Calculated properties

compound, system, method, harmonic wavenumber (intensity-weighted mean) [cm-1]
H/Si(001)-(2×1), "band of the twist of SiH2 bonded to two Si (2 modes per cell) at the reacting site before the step H* + H* → H2(g) (with one atom from each of two neighbouring top atoms that aren't dimerised (SiH-H and SiH-H); each site atom also has an outer H), cell area 2.4 nm²", DFT (PBEsol), 577